Calculated properties

According to PET-OMat-S (machine-learned potential), Ru$_{8}$W (space group No. 139) has a formation energy of 0.1 eV/atom. At the GAM level, AuBe5-type Ni$_{5}$U (+3% (001) biaxial strain) shows an energy relative to the unstrained cell of 15.57 meV/atom and a mean in-plane stress, positive in tension of 6.517 GPa. According to LDA, Zn$_{2}$Be$_{2}$NaP$_{3}$ (space group No. 166) (R$\bar{3}$m-type order, 100% pairs of dissimilar atoms) (remark: doubtful: it includes the strain energy of another functional's geometry) has a formation energy of -0.2 eV/atom. According to PBEsol, Pd2TeSeS2 (space group P1) (under biaxial strain of -0.5% in the (001) plane) has a volume of 21 Å³/atom. According to LAK, MgSiO$_{3}$ post-perovskite (space group No. 63) has a median energy of the optical transitions of 14.77 eV. According to PBEsol, CuAuBr$_{6}$ (space group No. 148) has a formation energy of -0.2 eV/atom. According to r2SCAN, Al$_{7}$PAs$_{2}$Sb$_{4}$ (space group No. 160) (2 GPa) has a volume of 25 Å³/atom. According to HSE06, Mg3TeSe2 (space group Immm) has a volume of 22 Å³/atom.